Within PBEsol, a La2AlSi(010) slab (No. 38) (film thickness 9.0 Å) is found to have a DOS near EF (about ±0.2 eV) of 1.022 states/eV per atom.
Within HSE06, Nb3MoCN2 (No. 71) is found to have a DOS near EF (about ±0.2 eV) of 0.310 states/eV per atom.
Within HSE12, a V5Mo4Rh(110) slab (No. 123) (film thickness 4.3 Å) is found to have a DOS near EF (about ±0.2 eV) of 0.664 states/eV per atom.
Within HSE12s, a Pt2Ag3(10-11) slab (No. 166) (film thickness 7.2 Å) is found to have a DOS near EF (about ±0.2 eV) of 0.379 states/eV per atom.
Within r2SCAN+rVV10, a Zr4CoPd(101) slab (No. 124) (film thickness 8.3 Å) is found to have a DOS near EF (about ±0.2 eV) of 1.043 states/eV per atom.
Within HSE06, a (001) film of VMo11 (~13 Å thick ({110} of the parent cubic lattice)) is found to have a DOS near EF (about ±0.2 eV) of 0.500 states/eV per atom.
A (11-20) film of BaRhCu2 (about 8 Å thick (on the ordered crystal's own axes), with Ni for the outermost Cu) was studied in HSE06 (remark: doubtful: the run may have ended in a false, metastable or unconverged electronic or spin state), where its DOS near EF (about ±0.2 eV) equals 0.202 states/eV per atom, its spin polarisation of the electronic states near the Fermi level equals 18.94 % and its maximum local spin moment equals 0.958 Bohr magnetons.
Within LDA, a Cr4ZnC2P(11-20) slab (No. 187) (film thickness 5.7 Å) is found to have a DOS near EF (about ±0.2 eV) of 0.883 states/eV per atom, a spin polarisation of the electronic states near the Fermi level of 0.59 % and a maximum local spin moment of 2.588 Bohr magnetons.
MgScZr2 (No. 25) was studied in PBEsol, where its DOS near EF (about ±0.2 eV) equals 1.022 states/eV per atom, its average electron speed at the Fermi level equals 2.233 10⁵ m/s, its G_VRH equals 33.68 GPa, its Hill-averaged Young's modulus equals 86.33 GPa, its Poisson's ratio (Voigt–Reuss–Hill average) equals 0.282 and its speed of sound (longitudinal, polycrystalline) equals 4.876 km/s.
a Hf2MnRh(110) slab (No. 225) (film thickness 9.0 Å) was studied in r2SCAN, where its DOS near EF (about ±0.2 eV) equals 0.616 states/eV per atom, its spin polarisation of the electronic states near the Fermi level equals -45.48 % and its maximum local spin moment equals 3.337 Bohr magnetons.
Within rMS-RPBEl, a SrZnGa2Sn(100) slab (No. 44) (film thickness 4.5 Å) (remark: doubtful) is found to have a DOS near EF (about ±0.2 eV) of 0.526 states/eV per atom.
Within HSE03, the (001) surface of Ta8Pt (Fmmm) (6.8 Å film) is found to have a DOS near EF (about ±0.2 eV) of 1.232 states/eV per atom.